Calculated properties

According to GGA-PBEsol, a H interstitial in cassiterite (SnO2) (charge state +1) has a distance from H to Sn (the nearest Sn) of 2.44 Å, a stretching force constant between H and Sn (the nearest Sn) of 2.4 eV/Å², a distance from H to O (the 5th to 6th nearest O) of 2.50 Å, a stretching force constant between H and O (the 5th to 6th nearest O) of -0.4 eV/Å², a distance from H to Sn (the 2nd to 4th nearest Sn) of 2.63 Å and a stretching force constant between H and Sn (the 2nd to 4th nearest Sn) of 1.7 eV/Å².